Simulation summary

At the r²SCAN+rVV10 level, NbV2Se6 in C2/m shows a plasma frequency of 1.53 eV, a rms Fermi velocity of 1.82 ×10⁵ m/s, a resistivity times mean free path of 60.6 ×10⁻¹⁶ Ω m², a lowest plasma frequency of 0.39 eV, a highest plasma frequency of 2.03 eV and a resistivity times mean free path along best axis of 34.2 ×10⁻¹⁶ Ω m².